{"formula": "Hf2AgZn6", "sg": "P6/mmm", "xc": "DFT-r2SCAN", "N(EF) [per eV per atom]": 0.47}